First-principles data

Pt3Cu2Zn4 (C2/m) was studied in r2SCAN, where its modulus of rigidity (G) equals 47.3 GPa, its E equals 130 GPa, its Poisson coefficient equals 0.37, its density ρ equals 13.1 g/cc, its hydrostatic bulk modulus equals 171 GPa and its elastic anisotropy index Aᵁ equals 1.3.
La4Co3CrO12 (P-1) was studied in r2SCAN+U, where its modulus of rigidity (G) equals 91.1 GPa, its E equals 234 GPa, its Poisson coefficient equals 0.28, its density ρ equals 7.16 g/cc, its hydrostatic bulk modulus equals 179 GPa and its elastic anisotropy index Aᵁ equals 0.13.
Within r2SCAN, CuIn2Ga8 (P4/mmm) is found to have a modulus of rigidity (G) of 10.8 GPa, an E of 30.2 GPa, a Poisson coefficient of 0.40, a density ρ of 6.62 g/cc, a hydrostatic bulk modulus of 50.6 GPa and an elastic anisotropy index Aᵁ of 1.4.
WFeIr6 (P4/mmm) was studied in r2SCAN, where its modulus of rigidity (G) equals 209 GPa, its E equals 521 GPa, its Poisson coefficient equals 0.25, its density ρ equals 20.4 g/cc, its hydrostatic bulk modulus equals 342 GPa and its elastic anisotropy index Aᵁ equals 0.48.
CuAl2AsSe2 (I-4m2) was studied in r2SCAN, where its modulus of rigidity (G) equals 34.7 GPa, its E equals 89.9 GPa, its Poisson coefficient equals 0.30, its density ρ equals 4.40 g/cc, its hydrostatic bulk modulus equals 73.2 GPa and its elastic anisotropy index Aᵁ equals 0.64.
TiP3O9 (Cc) was studied in r2SCAN+U, where its modulus of rigidity (G) equals 40.3 GPa, its E equals 95.6 GPa, its Poisson coefficient equals 0.19, its density ρ equals 2.86 g/cc, its hydrostatic bulk modulus equals 49.9 GPa and its elastic anisotropy index Aᵁ equals 0.43.
Within r2SCAN, ScZr3C2Te2 (P3m1) is found to have a modulus of rigidity (G) of 91.4 GPa, an E of 223 GPa, a Poisson coefficient of 0.22, a density ρ of 6.82 g/cc, a hydrostatic bulk modulus of 132 GPa and an elastic anisotropy index Aᵁ of 0.05.
Within r2SCAN+rVV10, In3Se4 (R-3m) is found to have a modulus of rigidity (G) of 20.0 GPa, an E of 51.5 GPa, a Poisson coefficient of 0.29, a density ρ of 6.22 g/cc, a hydrostatic bulk modulus of 37.0 GPa and an elastic anisotropy index Aᵁ of 1.2.
MnPtHfO6 (P4_2nm) was studied in r2SCAN+U, where its modulus of rigidity (G) equals 93.9 GPa, its E equals 249 GPa, its Poisson coefficient equals 0.32, its density ρ equals 8.86 g/cc, its hydrostatic bulk modulus equals 235 GPa and its elastic anisotropy index Aᵁ equals 2.8.
Ni3PdAl4 (P4/mmm) was studied in r2SCAN, where its modulus of rigidity (G) equals 74.3 GPa, its E equals 195 GPa, its Poisson coefficient equals 0.31, its density ρ equals 6.54 g/cc, its hydrostatic bulk modulus equals 174 GPa and its elastic anisotropy index Aᵁ equals 1.9.
Within r2SCAN, Sc4MgRh2Pd (R-3m) is found to have a modulus of rigidity (G) of 38.5 GPa, an E of 103 GPa, a Poisson coefficient of 0.34, a density ρ of 5.95 g/cc, a hydrostatic bulk modulus of 110 GPa and an elastic anisotropy index Aᵁ of 0.00.
Within r2SCAN, Pd8Ge2Bi (C2/m) is found to have a modulus of rigidity (G) of 35.4 GPa, an E of 97.7 GPa, a Poisson coefficient of 0.38, a density ρ of 11.3 g/cc, a hydrostatic bulk modulus of 132 GPa and an elastic anisotropy index Aᵁ of 1.4.
Within r2SCAN, ScMg3Ni4 (P4/mmm) is found to have a modulus of rigidity (G) of 45.6 GPa, an E of 118 GPa, a Poisson coefficient of 0.30, a density ρ of 5.13 g/cc, a hydrostatic bulk modulus of 97.5 GPa and an elastic anisotropy index Aᵁ of 1.4.
InCrF3 (P-1) was studied in r2SCAN+U+rVV10, where its modulus of rigidity (G) equals 13.1 GPa, its E equals 33.4 GPa, its Poisson coefficient equals 0.28, its density ρ equals 4.80 g/cc, its hydrostatic bulk modulus equals 21.7 GPa and its elastic anisotropy index Aᵁ equals 5.0.
BaCaCu2Si2 (P-3m1) was studied in r2SCAN, where its modulus of rigidity (G) equals 29.6 GPa, its E equals 76.5 GPa, its Poisson coefficient equals 0.29, its density ρ equals 4.44 g/cc, its hydrostatic bulk modulus equals 60.2 GPa and its elastic anisotropy index Aᵁ equals 0.20.
Within r2SCAN, Hg2WO4 (C2/c) is found to have a modulus of rigidity (G) of 19.3 GPa, an E of 52.7 GPa, a Poisson coefficient of 0.36, a density ρ of 9.39 g/cc, a hydrostatic bulk modulus of 50.5 GPa and an elastic anisotropy index Aᵁ of 5.1.